First-principles data

the second intermediate in the aqueous cleavage of the Ga-O bond of Ga(OH)2(H2O)-OSi(OH)3 (a cluster model of a silicate of Ga) by HF2⁻, 3 further explicit waters, etchant at 1 mol/L, a path on which the metal first binds the new group; at this point: with the bond whole and a new group other than water on the metal by B3LYP-D4/C-PCM -> Ga–O distance to the leaving group 1.886 Å
gaseous Ga(O)H⁺, doublet, cation of: hydridooxogallium by ωB97X-D3(BJ) -> R_Ga–O 1.754 Å, R_Ga–H 1.512 Å, θ(H–Ga–O) 180 deg